Calculated properties

* Sr adatom on a free-standing 1T-ZrS₂ monolayer containing a single top-layer S vacancy, adatom arriving from the upper side, at its relaxed position, 47-atom periodic layer: r2SCAN+rVV10 (remark: the spin state depends on the k-mesh) ε_HOMO relative to E_vac on the atom's side -4.24 eV, lowest unoccupied level relative to vacuum on the atom side -4.14 eV
* HfZrO₄ (HZO) in No. 7, complex formed by an Y-for-Zr substitution and an O vacancy (YZr–VO), on the O sublattice with 1 Hf and 2 Zr neighbours, average bond length 2.11 Å, total magnetization 1 μB for q = -2 and 0 μB for q = -3: DD-r2SCAN + one-dimensional multiphonon theory with HSE06 coupling (remark: one charge is never the lowest (negative U); the pair isn't bound at some charges; such values missed their lab check badly, and real capture can be far faster) direct NMP electron capture cross section, 300 K, charge state -2 1.1e-17 cm²
* capture of a free electron by vapor-phase AlCl₂(OCH₂CF₃) with dissociation to AlCl₂⁻ + OCH₂CF₃: CCSD(T)//ωB97X-D3(BJ) (remark: not checked against measurements) thermodynamic threshold (T = 0 K) 2.80 eV
* reaction Pt(CH3)3(Cp)* → Pt(CH3)3* + (Cp)* on Si-terminated PtSi(011) (axes b < a < c) precovered with 2.5 H per nm², surface cell area 1.58 nm²: optB88-vdW//rev-vdW-DF2 (remark: the same calculation in rev-vdW-DF2 missed its lab check on clean surfaces' barriers; the path may rise further; only an estimate, as no saddle converged) E_a from the adsorbed reactant 0.31 eV
* ferroelectric LiNbO3 in R3c, Sc on Li's site, with the pure elements as reservoirs: r2SCAN with HSE06 band edges (remark: not checked against measurements) E_form (E_F at midgap) -5.01 eV, equilibrium charge state for a mid-gap Fermi level 2 e
* AlClI2 adsorbed on Al-terminated D023-ZrAl3(110): RPBE//rev-vdW-DF2 (remark: the same calculation in rev-vdW-DF2 missed its lab check; some starts fell apart, so it may be short-lived) adsorption energy ΔE_ads (exothermic negative) -1.53 eV, formation energy taking Al(s), HCl(g), HI(g) and H₂(g) as the reference states -4.27 eV
* fluorinated (111)-oriented slab of bixbyite In₂O₃ with 3.4 × 10¹⁴ fluorine atoms per cm², top In atom (originally bonded to 3 O and 3 F) carrying 1 NMe3, 1.78 nm² surface cell: r2SCAN+rVV10 (remark: a state may be metastable) Bader partial charge on the indium atom 1.98 e, total Bader charge of the ligands 0.17 e, outward shift of the In atom 0.34 Å, shortest bond distance from the In atom to the surface 2.16 Å, number of remaining In–surface bonds 6
* cubic Y2O3 in Ia-3, Mn on Y's site, on the Y site with 6 O neighbours at a mean 2.28 Å, net spin 4 μB at charge +2 and 3 μB at charge +1: HSE06 hybrid DFT (remark: the same atoms are lower as another defect) configuration coordinate displacement ΔQ for the +2/+1 transition 2.87 amu^½ Å, largest atom displacement on changing charge state, +2/+1 0.20 Å
* Mn-doped Σ9 (221)[1-10] symmetric tilt grain boundary in bcc Mo, preferred segregation site, areal solute density 1/0.89 nm⁻²: r2SCAN meta-GGA solute-to-nearest-Mo distance for the Mn solute 2.36 Å, net atomic charge of the Mn solute (Bader) -0.15 e, Hirshfeld spin moment of the Mn solute 2.37 μB, Voronoi volume of the Mn solute 14.1 Å3
* A-lanthanum oxide, Y-for-La substitution (YLa), net charge 0 e: r2SCAN meta-GGA (remark: such values missed their lab check, which had only other elements) initial-state La 3d core-level binding energy shift relative to the pristine crystal, averaged over 5 atoms at 3.8 Å from the defect center (lower value of 2 inequivalent site types at that distance) -0.08 eV, initial-state ΔE_B(La 3d) w.r.t. perfect crystal (one atom at r = 3.8 Å from defect center, higher-valued of 2 site types at this r) -0.05 eV, La 3d XPS binding energy shift from the pristine host (initial-state approximation, one atom 3.9 Å away from the defect center) 0.02 eV
* initially bare monoclinic WO3(001), after adsorbing 0.9 HF per nm², 1.08 nm² cell: r2SCAN+rVV10 average Bader charge, before surface modification, on surface W atoms that receive 1 added F 3.13 e, post-modification mean Bader charge of surface W bound to 1 added F 3.17 e, pre-modification average W–O back-bond distance (bonds that remain unbroken) at surface W sites that bind 1 added F 1.851 Å, mean bond distance from surface W carrying 1 added F to its back-bonded O neighbors, intact bonds, after modification 1.862 Å
* non-crystalline In–Ga–Zn oxide with [In]:[Ga]:[Zn] = 5:1:6, O atom (bonded to 3 In; to 3 In and 1 Zn without the defect; 2.77 Å from the defect) at an O vacancy holding one H (charge +1; as H on metal; the missing O was bonded to 3 In and 1 Zn; nearest metals Zn at 2.0 Å, In at 2.3 Å, In at 2.4 Å, In at 2.8 Å and In at 2.8 Å): r2SCAN meta-GGA (remark: such values missed their lab check; a learned potential made the glass) ¹⁷O quadrupolar coupling constant C_Q 4.49 MHz, asymmetry parameter of the nuclear quadrupole interaction 0.24
* a-Ga-Zn-O (cation ratio Ga:Zn = 1:1), Zn atom (neighbours O at 1.84, 1.90 and 1.97 Å; nearest metal Ga at 3.05 Å), undefected host, quenched structure no. 3: r2SCAN ΔSCF (remark: not checked against measurements; a learned potential made the glass) Zn 2p chemical shift in binding energy, referenced to the average of all Zn sites in the defect-free film 0.63 eV
* tetragonal hafnium oxide, Ni-for-Hf substitution (NiHf): r2SCAN meta-GGA shortest Ni–O bond length, q = -3 1.92 Å, distance of the Ni atom from the lattice site, charge -3 1.07 Å, shortest Ni–O bond length, q = -4 1.85 Å, distance of the Ni atom from the lattice site, charge -4 1.33 Å
* Ru(C2H5)Cp(CO)2 adsorbed on Ru(10-15) precovered with 11.8 H per nm², surface cell area 1.69 nm²: r2SCAN+rVV10//rev-vdW-DF2 (remark: the same calculation in rev-vdW-DF2 missed its lab check on clean surfaces; it binds differently on the clean surface) change in E_ads with respect to the pristine surface (positive = less strongly bound) 1.42 eV
* reaction Co(acac)* + H* → Co* + Hacac* on Co/Si-terminated CoSi2(110), Hacac: acetylacetone (enol), acac: acetylacetonate: RPBE//rev-vdW-DF2 (remark: this method puts whole depositions too far uphill) ΔE of reaction with adsorbates at infinite separation -0.23 eV
* carbon-containing Σ = 3 (110) twist boundary in body-centred cubic W, boundary loaded with 1.17 solute atoms per nm²: RPBE (remark: the same calculation in r2SCAN missed its lab check) strongest-binding-site segregation energy, relative to the most stable site in bulk W (negative if bound) -1.47 eV
* RuSi in Pm-3m, free-standing 1.44 nm thick (110) film, 7 atomic layers, 300 K, current along [001]: PBEsol on rescaled r2SCAN geometries (remark: not checked against measurements) ballistic electrical conductance per unit width with a rigid -0.2 eV shift of the Fermi level 13.7 G₀/nm, ballistic electrical conductance per unit width with a rigid -0.1 eV shift of the Fermi level 13.5 G₀/nm, ballistic electrical conductance per unit width with a rigid +0.1 eV shift of the Fermi level 12.6 G₀/nm, ballistic electrical conductance per unit width with a rigid +0.2 eV shift of the Fermi level 12.2 G₀/nm
* zinc-blende indium phosphide, complex formed by a H interstitial and a H interstitial (Hᵢ–Hᵢ), charge 0, D2d symmetry, local vibrational mode: the highest of 3, mainly a stretch of H-H: PBEsol at r2SCAN's lattice vibrational wavenumber in the harmonic approximation using a cell with 64 sites and a single k point 3865 cm^-1
* wurtzite gallium nitride, complex formed by a Mg-for-Ga substitution and a Zn-for-Ga substitution (MgGa–ZnGa), charge -1, spin 1/2, about C1 symmetry, nucleus: Ga with 4 N at 1.92 to 1.96 Å, 3.64 Å from the atom with the most spin: r2SCAN on HSE06 geometries (remark: the isotropic part lacks core polarization; in a test radical the isotropic part was over 25% off the all-electron value) isotropic hf interaction constant a of ⁶⁹Ga -28.4 MHz, b(⁶⁹Ga) (axial hf term, A∥ = a + 2b) 0.61 MHz
* alpha-quartz silica in No. 154, complex formed by a C-for-O substitution and a K interstitial (C_O–Kᵢ), net magnetization 0 μB (q = +3), 1 μB (q = +2): r2SCAN meta-GGA (remark: it has rearranged away from the named sites; the same atoms are lower as another defect; a lower electronic state was found; the pair isn't bound at some charges; an unsure charge correction; such energies were too low in their lab check) photon energy of vertical emission on electron capture at charge +3, if radiative 4.38 eV, vertical excitation energy from the VBM to the defect level, initial charge state +3 2.23 eV
* the reaction RhCl(PF3)2* → RhCl(PF3)* + PF3* on Rh(211) precovered with 7.9 O per nm², 1.78 nm² cell: r2SCAN+rVV10//rev-vdW-DF2 (remark: the same calculation in rev-vdW-DF2 missed its lab check on clean surfaces' barriers; the surface itself rearranges; the layer rearranges into a higher form than its reference, and a lower one may exist; it may split as it lands; the barrier may be far too high, as the path may not begin at the reactant's lowest pose; the slab's lower magnetic state isn't used) E_a from the adsorbed reactant 0.22 eV
* 4H-SiC in P63mc, interstitial Ni, 4H polytype, charge 0, atom: C with 4 Si at 1.82 to 1.97 Å and 1 Ni at 1.98 Å, 2.0 Å from the defect: PBEsol ΔSCF on r2SCAN geometries (remark: such values missed their lab check) carbon 1s core-electron binding energy minus its value at the same site in the defect-free lattice 0.25 eV, C 1s core-level shift with respect to the site-averaged pristine bulk value 0.28 eV
* non-crystalline In–Ga–Zn oxide with [In]:[Ga]:[Zn] = 3:2:1, Zn atom (bonded to 4 O at 1.94 to 2.12 Å), undefected host, quenched structure no. 3: HSE06 on r2SCAN geometries (remark: such values missed their lab check; a learned potential made the glass; the sign means little, as η is near 1) ⁶⁷Zn NMR quadrupolar coupling parameter C_Q -25.3 MHz